We ran RPBE//rev-vdW-DF2 on Ru(Me-amd)2(CO)2 adsorbed on Ru(0001) precovered with 4.4 C2H5 per nm² (1.59 nm² cell, Me-amd: N,N'-dimethylacetamidinate) (remark: the same calculation in rev-vdW-DF2 missed its lab check on clean surfaces; the layer rearranges into a higher form than its reference, and a lower one may exist; the search may have missed a lower arrangement of the layer) and found that its chemisorption or physisorption energy (negative if bound) is 2.71 eV.

We ran RPBE//rev-vdW-DF2 on C2H2 adsorbed on Si-terminated ZrSi2(021) (axes c < a < b) (remark: the same calculation in rev-vdW-DF2 missed its lab check) and found that its chemisorption or physisorption energy (negative if bound) is -1.90 eV and its formation energy relative to CH4(g) and H2(g) is 2.64 eV.

When CH4 adsorbed on a bare TiC(100) slab (undissociated, 0.82 molecules/nm²) is calculated with r2SCAN+rVV10 (remark: this method missed its lab check), the E_slab+ads − E_slab − E_ads,free is -0.19 eV.

When SiHMe3 adsorbed on bare wurtzite ZnO(10-10) (undissociated, 0.75 molecules/nm²) is calculated with RPBE-D3//r2SCAN+rVV10 (remark: not checked against measurements; at best metastable, as a reacted form is lower in r2SCAN+rVV10), the E_slab+ads − E_slab − E_ads,free is -0.91 eV.

When AlBr adsorbed on Al-terminated D023-ZrAl3(110) is calculated with optB88-vdW//rev-vdW-DF2 (remark: the same calculation in rev-vdW-DF2 missed its lab check; some starts fell apart, so it may be short-lived), the chemisorption or physisorption energy (negative if bound) is -1.82 eV and the formation energy relative to Al(s), HBr(g) and H2(g) is -1.63 eV.

We ran HSE06-D3//r2SCAN+rVV10 on aniline adsorbed on Ge(100)-(2×1), with one SH and one H on each dimer, and every SH on the same side of the row (coverage 0.78 per nm², intact) (remark: not checked against measurements) and found that its E_slab+ads − E_slab − E_ads,free is -0.73 eV.

When Ru(EtCp)2 adsorbed on bare Pd(111) (coverage 0.95 per nm², intact) is calculated with rev-vdW-DF2 (remark: the same calculation in r2SCAN+rVV10 missed its lab check; partly dissociated, with a bond stretched by over 18%), the E_slab+ads − E_slab − E_ads,free is -1.47 eV.

We ran RPBE-D3//r2SCAN+rVV10 on SiH(NMe2)3 adsorbed on Si(111), with one Cl on each top Si atom (undissociated, 0.87 molecules/nm²) (remark: not checked against measurements; the gap nearly closes, so it's sensitive to the cell and method) and found that its E_slab+ads − E_slab − E_ads,free is -0.45 eV.

When AlCl3 adsorbed on Al-terminated θ-CuAl2(001) precovered with 1.1 iPr-amd per nm² (1.83 nm² cell, iPr-amd: N,N'-diisopropylacetamidinate) is calculated with r2SCAN+rVV10//rev-vdW-DF2 (remark: the same calculation in rev-vdW-DF2 missed its lab check on clean surfaces), the chemisorption or physisorption energy (negative if bound) is -2.09 eV.

We ran r2SCAN+rVV10//rev-vdW-DF2 on SiHCl3 adsorbed on Si-terminated Mo3Si(110) precovered with 5.9 I per nm² (slab cell with a surface area of 1.35 nm²) (remark: the same calculation in rev-vdW-DF2 missed its lab check on clean surfaces) and found that its chemisorption or physisorption energy (negative if bound) is -0.33 eV.

We ran rev-vdW-DF2//r2SCAN+rVV10 on O2 adsorbed on a bare GaP(110) slab (undissociated, 0.80 molecules/nm²) (remark: the same calculation in r2SCAN+rVV10 missed its lab check; at best metastable, as a reacted form is lower in r2SCAN+rVV10) and found that its E_slab+ads − E_slab − E_ads,free is -1.02 eV.

When Rh(CH2CHCH2)(CO)2 adsorbed on Al/Rh-terminated RhAl(110) precovered with 15.8 Rh per nm² (1.01 nm² cell) is calculated with RPBE//rev-vdW-DF2 (remark: the same calculation in rev-vdW-DF2 missed its lab check on clean surfaces; it may split as it lands), the chemisorption or physisorption energy (negative if bound) is -1.95 eV and the shift in adsorption energy vs. the clean surface (positive if weaker) is -0.48 eV.